Simulation summary

orthorhombic RuIrCo₂Zn₁₂ (Fmm2, orthorhombic)
functional: MACE-MPA-0 (machine-learned potential)
bulk modulus B_0: 115 GPa

monoclinic Ga₂S₅ (C2/m, monoclinic)
functional: rev-vdW-DF2
enthalpy of formation: -0.47 eV/atom

orthorhombic ZrW₂MoSe₈ (Pmm2, orthorhombic)
functional: HSE06+D3(BJ)
computed energy band gap: 0.00 eV

orthorhombic TlO₄Br(001) (Pnma, orthorhombic), 7.6 Å film
functional: MS0
ionization energy: 7.84 eV

monoclinic HfCu₈In₃ (Cm, monoclinic), Sn incorporated on the In sublattice (SnIn) (next to 12 Cu, 3 Hf and 1 In), 1 in 9
functional: r²SCAN
substitution energy E_sub: 0.46 eV

rhombohedral strontium zinc oxide(112̄0) (R3̄m, rhombohedral), 5.7 Å film
functional: LDA
conduction band minimum below the vacuum level: 2.65 eV

trigonal Sn₂TeS₆ (P3̄1m, trigonal)
functional: LDA
computed energy band gap: 0.94 eV

monoclinic ordered Rb₀.₅K₀.₅SbS₂ (C2, monoclinic), Ge incorporated on the Sb sublattice (GeSb) (site 2 of 2), 1 in 8
functional: r²SCAN
net μ_spin per cell: 1 Bohr magnetons
maximum site-projected spin moment: 0.198 Bohr magnetons

orthorhombic BiRhO₃(001) (Pnma, orthorhombic), 10.6 Å film
functional: PBEsol
surface energy: 1.04 J m⁻²

tetragonal MgZnGaAl₂ (I4mm, tetragonal), In incorporated on the Al sublattice (InAl), 1 in 10
functional: N12
D(E) averaged from about 0.4 eV below to about 0.4 eV above E_F: 0.243 states/eV per atom

312 MAX phase Hf₃C₂Sn, neutral C vacancy (VC), 36-atom cell
functional: PBEsol
D(E) averaged from about 0.4 eV below to about 0.4 eV above E_F: 0.328 states/eV per atom

cubic RhPdZnGa(110) (F4̄3m, cubic), 4.2 Å film
functional: PBEsol
computed energy band gap: 0.00 eV

tetragonal TiNbCu (P4/nmm, tetragonal)
functional: r²SCAN
D(E) averaged from about 0.4 eV below to about 0.4 eV above E_F: 0.842 states/eV per atom

orthorhombic IrGeP(010) (Pmn2₁, orthorhombic), 10.8 Å film
functional: r²SCAN
surface energy: 2.22 J m⁻²

hexagonal iron germanide(101̄1) (P6/mmm, hexagonal), 4.8 Å film
functional: PBEsol+SOC
electron work function: 4.79 eV

tetragonal Ti₂Ru₄Ni₂Al₃Si (I4mm, tetragonal)
functional: PBEsol
V/N: 13.0 A^3/atom

orthorhombic Ba₄Ru₃O₁₀ (Cmce, orthorhombic)
functional: MACE-MPA-0 (machine-learned potential)
polycrystalline shear modulus in the Voigt-Reuss-Hill approximation: 32.62 GPa
Hill Young's modulus E_H: 87.10 GPa
ν_VRH: 0.335

orthorhombic ordered Mg₁.₇₅Cd₀.₂₅GeO₄ (Cmm2, orthorhombic), close pair
functional: HSE06
minimum Cd–Cd separation: 2.938 Å

Tl2Cr2PbO8 (R-3m), neutral O vacancy (site 1 of 2), 26-atom cell, from the pure elements
functional: r²SCAN
remark: doubtful
ΔE_f: 3.83 eV

tetragonal Ti₃Mo₂Zn(101) (P4/mmm, tetragonal), 6.0 Å film
functional: r²SCAN
electron work function: 3.43 eV

orthorhombic ordered Cd₀.₇₅Hg₀.₂₅S (Pmn2₁, orthorhombic)
functional: HSEsol
computed energy band gap: 1.59 eV

In2SnGeTe4 (P2/m), neutral Sn-on-Ge antisite, 32-atom cell
functional: r2SCAN+rVV10+SOC
D(E) averaged from about 0.4 eV below to about 0.4 eV above E_F: 0.383 states/eV per atom

orthorhombic Ca₂MgTe₂S (Immm, orthorhombic)
functional: HSE06
energy at which optical absorption first reaches 10 per micrometre: 3.855 eV
589 nm reflectivity: 18.67 %
refractive index at 589 nm: 2.522
extinction coefficient at 589 nm: 0.000
refractive index at 193 nm: 2.213
extinction coefficient at 193 nm: 2.275

tetragonal Pd₂NiZn (P4/mmm, tetragonal)
functional: r²SCAN
D(E) averaged from about 0.4 eV below to about 0.4 eV above E_F: 0.875 states/eV per atom